DFT results

GaAl3P2As2 (P3m1), (11-20) surface, 5.9 Å film
functional: DFT (r2SCAN)
specific surface energy: 0.9 J m⁻²

orthorhombic AgAuAl intermetallic (Fmm2)
functional: DFT (r2SCAN)
computed VBM–CBM gap: 0.0 eV

Ta2Mn7FeCd2 (Pm)
functional: DFT (PBEsol)
mean Fe–neighbor distance (6 nearest neighbors): 2.399 Å
mean Mn–neighbor distance (6 nearest neighbors): 2.385 Å

MnSn2SbO8 (Cmmm), Bi substituting for Sn, 1 in 4
functional: hybrid DFT (HSE06)
density of states within about 0.4 eV of the Fermi energy: 0.018 states/eV per atom
net magnetic moment of the simulation cell (spin only): 7 Bohr magnetons
max. atomic spin moment m_s: 3.475 Bohr magnetons

HfTa4VC4 (P2/m), S substituting for C (next to 2 Hf, 3 Ta and 1 V), 1 in 16
functional: hybrid DFT (HSE06)
density of states within about 0.4 eV of the Fermi energy: 0.276 states/eV per atom

In3Ga3Al2P8 (P-4), neutral Ga-on-In antisite (site 2 of 2), 32-atom cell, from the pure elements
functional: AM05
remark: doubtful: it includes the strain energy of another functional's geometry
formation energy E_f: -0.4 eV

SnPtO4 (tin platinum oxide), neutral Vac_Sn center in a sheet, 36 atoms/cell
functional: r2SCAN+D3(BJ)-ATM
electron affinity: 7.4 eV

Cs2MgBr3Cl (Immm)
functional: DFT (r2SCAN)
volume per atom: 35 Å³/atom